r²SCAN+D3(BJ)+SOC predicts that the Al_Ga defect in YAu2Ga2 (I4/mmm) (sublattice concentration 1/10) has a mean density of states in a window of roughly ±0.4 eV centred on EF of 0.444 states/eV per atom.

r²SCAN+SOC gives a (110) slab of CaIn3Bi2 (C2/c) (film thickness 11.2 Å) a WF of 4.10 eV.

BLYP gives In3Te (P4/mmm) (remark: doubtful) a mean density of states in a window of roughly ±0.2 eV centred on EF of 0.253 states/eV per atom.

GAM predicts that the Ni_Ir^0 defect (8-fold site) in Ir2PtNiAl4 (P4mm) (32-atom supercell, referenced to the pure elements) has a defect formation energy of 0.68 eV.

SevenNet-0 (machine-learned potential) predicts that Rb2IrO2F4 (C2/m) has an isotropic shear modulus μ (Hill approximation) of 9.11 GPa, an isotropic Young's modulus in the Voigt–Reuss–Hill (VRH) scheme of 24.21 GPa, a polycrystalline Poisson's ratio ν (Hill average) of 0.328, a longitudinal sound speed in the polycrystalline material of 2.671 km s⁻¹, a transverse elastic wave velocity in the polycrystal of 1.350 km s⁻¹ and a θD from elastic constants of 173.9 K.

HISS predicts that a (100) slab of Li2PtF6 (P42/mnm) (film thickness 7.0 Å) has a theoretical electronic band gap of 1.34 eV.

MS1 predicts that the Pb_In defect in In2MnZr2S6 (C2/m) (sublattice concentration 1/6) (remark: not the ground state) has a theoretical width of the largest electronic gap close to EF of 0.535 eV and a theoretical HOMO-LUMO energy gap ΔEHL of 0.000 eV.

MS-B86bl predicts that a (010) slab of ordered In0.2Ga0.6Al0.2P (Cm) (film thickness 5.9 Å) has an electron affinity χ of 4.70 eV.